Calculated properties

Compound  Space group  Case  Functional  Remark  IP [eV]
BaNCSCl  P21/m, no. 11  (010) surface plane, film 6.9 angstroms in thickness  HSE06@PBE  -  6.09
Si3H  P-3m1  sheet, 1 layer  DFT (PBEsol)  -  4.60
SbAsI6  R3, no. 146  freestanding sheet, N = 2 layers  revPBE+D3(BJ)  doubtful  5.86
Ge3C  R3m, no. 160  (11-20) surface plane, film 7.3 angstroms in thickness  DFT (PBE)  -  4.24
TiSiO4  Cmmm, no. 65  (100) surface plane, film 9.4 angstroms in thickness  HSEsol  -  8.67
CaHgF2I2  R-3m, no. 166  (11-20) surface plane, film 3.9 angstroms in thickness  DFT (PBEsol)  -  6.52
InGaNAs  R3m  (11-20) surface, 5.4 Å film  DFT-LDA  -  4.88
tetragonal HfO2  -  (101) surface plane, film 11.7 angstroms in thickness  DFT (PBEsol)  -  6.83
Sn2ZrPtS4Se4  -  freestanding sheet  HSE06@PBE  -  6.29
ordered Mg0.2Zn0.8O  I4/mmm, no. 139  (110) surface plane, film 6.4 angstroms in thickness  r²SCAN+D3(BJ)-ATM  -  5.07
ordered Cd0.25Zn0.75O  Cm, no. 8  (010) surface plane, film 5.0 angstroms in thickness  DFT (PBEsol)  -  5.95
NaLi2Sc3N3Cl3  Cm, no. 8  (010) surface plane, film 10.0 angstroms in thickness  DFT (PBEsol)  -  4.64